Within RPBE, S at the coincidence interface of Cu(111) with Ta-terminated trigonal Ta2N(0001) (one solute atom per 0.72 nm², matched at 13:9 surface cells, rotated by 13.9°, Ta2N strained by -1.2% and -1.2%) (remark: the same calculation in r2SCAN missed its lab check; an idealized interface, with no sites tried inside the Ta2N; the conductor would break within itself first) is found to have a Rice-Wang change in the work of separation per solute atom (negative if embrittling) (solute on the Cu fracture surface) of -1.13 eV. Within DFT-PBEsol, Ag substituting for Sc at the Σ5 (210)[001] symmetric tilt grain boundary in L12 Al3Sc (one solute atom per 1.12 nm²) (remark: not checked against measurements) is found to have a Rice-Wang change in the work of separation per solute atom (negative if embrittling) (solute left where the cleavage finds it) of 0.04 eV. Within RPBE, P_Si at the (211) twin boundary in C11b WSi2 (areal solute density 1/0.85 nm⁻²) (remark: not checked against measurements) is found to have a Rice-Wang change in the work of separation per solute atom (negative if embrittling) (solute at its most stable site on either fracture surface) of -0.72 eV. P substituting for Co at the coincidence interface of Si-terminated CoSi2(111) with Ti(0001) (one solute atom per 0.86 nm², with Ti strained -2.2% and -2.2% to fit a 7:12 surface-cell match at 10.9° rotation) was studied in DFT-r2SCAN (remark: this method missed its lab check; an idealized interface, with no sites tried inside the Ti; the partner has distorted; the fracture surfaces are metastable; the host has moments that may be an artifact; the interface was relaxed in a higher electronic state; the conductor would break within itself first), where its Rice-Wang change in the work of separation per solute atom (negative if embrittling) (solute on the Ti fracture surface) equals -2.02 eV and its change in the work of separation per area (solute on the Ti fracture surface) equals -0.38 J/m².